DFT results

PBEsol run on tetragonal FeCo₂NiN (space group P4/mmm) finished: volume = 10 Å³ per atom
PBEsol run on cubic MgLu₂Ag (space group Fm-3m) (remark: without LO-TO splitting) finished: top optical phonon = 236 cm⁻¹
PET-OMat-S (machine-learned potential) run on tetragonal Ag₉Cu (space group P4/mmm) finished: volume = 17 Å³ per atom
HSEsol run on rhombohedral Sn₃GeSi₆ (space group R3m) finished: theoretical band gap = 0.4 eV
LDA run on rhombohedral InGaS₂ (space group R3m), biaxial ε∥ = -1%, (0001) plane finished: energy relative to the unstrained cell = 1.853 meV/atom, mean in-plane stress, positive in tension = -1.249 GPa
PBEsol run on orthorhombic LaPdGa (space group Imm2) finished: longitudinal speed of sound in a polycrystal = 3.763 km/s, transverse speed of sound in a polycrystal = 1.699 km/s, elastic Debye temperature = 206.3 K
r²SCAN run on tetragonal Re₃Si₄ (space group I4/mmm) (remark: without LO-TO splitting) finished: top optical phonon = 436 cm⁻¹
rev-vdW-DF2 run on monoclinic NaMgCuSe₂ (space group P2/c) finished: mean electron mass = 0.34 electron masses
LDA run on In3Al2As5 (space group R3m), at 1 GPa finished: volume = 25 Å³ per atom
HSE06 run on Ba2ZrPbO6 (space group Fm-3m), +0.5% uniaxial strain along [111] finished: theoretical smallest direct gap = 3.867 eV
PBEsol run on tetragonal B₂NSb (space group I-42d) finished: lowest optical phonon at the zone centre (negative if imaginary) = 187.2 cm⁻¹, mean lattice thermal conductivity at 300 K = 31.41 W/(m K), lattice thermal conductivity across the c axis at 300 K = 31.77 W/(m K), lattice thermal conductivity along the c axis at 300 K = 30.68 W/(m K), mean lattice thermal conductivity at 300 K with a single isotope of each element = 32.95 W/(m K)
r²SCAN+rVV10 run on Cu2CdSnSSe3 (space group Cm), +3% uniaxial strain along [010] finished: energy relative to the unstrained cell = 4.349 meV/atom, uniaxial stress, positive in tension = 1.987 GPa